Simulation summary

r2SCAN+rVV10 gives the reaction IrCl2(CO)2* → IrCl2(CO)2(g) at the added Ir atom (originally bonded to 3 Ir) on Ir(111) with an adatom (1.59 nm² cell) (remark: not checked against measurements; a state may be metastable; a structure isn't fully relaxed) an energy to desorb the etch product of 4.54 eV.

a collision-limit estimate on ωB97M(2)//PBE0-D3(BJ) predicts that the gas-phase reaction As(hmds)3 → As(hmds)2 + hmds (hmds: bis(trimethylsilyl)amido) (remark: not checked against measurements) has an upper-bound log10 k(p→∞) at 200 °C, with k in s⁻¹ of -2.6, an upper-bound log10 k(p→∞) at 300 °C, with k in s⁻¹ of 2.1 and an upper-bound log10 k(p→∞) at 400 °C, with k in s⁻¹ of 5.3.

HSE06 predicts that substitutional B on the N site (B_N) in Si2ON2 (space group Cmc2_1, #36) (remark: the host's gap may be too narrow) has a transition level ε(1−/2−) measured from the VBM of 5.09 eV and a transition level ε(1−/2−) measured down from the CBM of 1.51 eV.

HSE06 on r2SCAN geometries gives an O atom (bonded to 2 In and 1 Zn; to 2 In and 2 Zn without the defect; 3.79 Å from the defect) at an O vacancy (charge 0; the missing O was bonded to 1 In, 1 Ga and 2 Zn; nearest metals Zn at 1.7 Å, Zn at 1.7 Å, Ga at 1.7 Å, In at 2.4 Å and In at 3.4 Å) in a-InGaZnO4 (cooling rate 270 K/ps) (remark: such values missed their lab check; a learned potential made the glass; includes a lasting rearrangement of the glass) a C_Q(¹⁷O) of 5.32 MHz.

r2SCAN-D4//ωB97X-D3(BJ) predicts that the gas-phase dissociative electron attachment e⁻ + RhCp(CO)(N2) → Rh(CO)(N2)⁻ + Cp (remark: not checked against measurements) has a thermochemical threshold E_th(0 K) of 1.37 eV.

G0W0 from r2SCAN + r2SCAN relaxation energies predicts that substitutional Sb on the Hf site (Sb_Hf) in HfZrO4 (space group P-1, #2) (an ordered alloy) (remark: the host's gap may be too narrow; not converged with the cell's size; not checked against measurements) has a transition level ε(1+/1−) measured from the VBM of 3.20 eV.

HSE06 (partly with r2SCAN force constants) + T-matrix and Boltzmann transport predicts that substitutional vanadium on the In site in c-In2O3 (C2-symmetric In site, charge +2, no free-carrier scattering, 1e20 defects/cm³) (remark: the same calculation in r2SCAN missed its lab check on dopants that give free carriers; the defect's scattering is probably a little low) has a lattice thermal conductivity (LTC) at T = 200 K of 16.1 W m-1 K-1, a lattice thermal conductivity (LTC) at T = 400 K of 7.94 W m-1 K-1 and a lattice thermal conductivity (LTC) at T = 600 K of 5.59 W m-1 K-1.

harmonic transition-state theory on optB88-vdW//rev-vdW-DF2 gives TiI₃* dissociation to TiI₂* + I* on the Ti₅Si₃(0001) surface exposing both Si and Ti (remark: the same calculation in rev-vdW-DF2 missed its lab check on barriers; the program warned about an electronic state; the saddle is mainly another motion than the bond's breaking) a log10 k_b (s⁻¹ per site, unit coverages) at 300 °C of 7.5.